DFT results

formula; space group; case; method; remark; result
K2MoF5; P4/mmm; -; PBEsol+DMFT; not the ground state; "largest persistent d-electron local moment in the paramagnet 2.849 μB; maximum short-time (τ = 0) d-shell moment 2.934 μB"
TiW2CN2; Amm2, No. 38; -; PBEsol+DMFT; -; "largest persistent d-electron local moment in the paramagnet 0.047 μB; maximum short-time (τ = 0) d-shell moment 1.481 μB; mass enhancement m*/m 1.035"
Ti2SSe2Te; P3m1, No. 156; -; PBEsol+DMFT; -; "largest persistent d-electron local moment in the paramagnet 0.100 μB; maximum short-time (τ = 0) d-shell moment 1.528 μB; mass enhancement m*/m 1.133"
Zr2CoNi; P21/m, No. 11; at a pressure of 12 GPa; PBEsol+DMFT; -; "largest persistent d-electron local moment in the paramagnet 0.061 μB; maximum short-time (τ = 0) d-shell moment 1.408 μB; mass enhancement m*/m 1.089"
gamma-TiAl; P4/mmm; -; PBEsol+DMFT; -; "largest persistent d-electron local moment in the paramagnet 0.308 μB; maximum short-time (τ = 0) d-shell moment 1.661 μB; mass enhancement m*/m 1.310"
Sr2RhGaN; P4/mmm, No. 123; -; PBEsol+DMFT; -; "largest persistent d-electron local moment in the paramagnet 0.044 μB; maximum short-time (τ = 0) d-shell moment 1.176 μB; mass enhancement m*/m 1.034"
Sc2VPd3; P2/m; -; PBEsol+DMFT; -; "largest persistent d-electron local moment in the paramagnet 3.255 μB; maximum short-time (τ = 0) d-shell moment 3.456 μB"
MoCu3; Pmmn, No. 59; constrained to the MoNi3 lattice; PBEsol+DMFT; -; "largest persistent d-electron local moment in the paramagnet 0.455 μB; maximum short-time (τ = 0) d-shell moment 1.895 μB; mass enhancement m*/m 1.305"
Y3Pt2NiGa3; P-62m, No. 189; -; PBEsol+DMFT; -; "largest persistent d-electron local moment in the paramagnet 0.052 μB; maximum short-time (τ = 0) d-shell moment 1.013 μB; mass enhancement m*/m 1.044"
WRuSiGe3; Cm; -; PBEsol+DMFT; -; "largest persistent d-electron local moment in the paramagnet 0.101 μB; maximum short-time (τ = 0) d-shell moment 1.450 μB; mass enhancement m*/m 1.065"
BiMoN3; Cmcm, No. 63; (001) in-plane biaxial strain of -3%; PBEsol+DMFT; -; "largest persistent d-electron local moment in the paramagnet 0.063 μB; maximum short-time (τ = 0) d-shell moment 1.659 μB"
ZrVRu2; P4/mmm, No. 123; -; PBEsol+DMFT; -; "largest persistent d-electron local moment in the paramagnet 0.737 μB; maximum short-time (τ = 0) d-shell moment 2.010 μB; mass enhancement m*/m 1.515"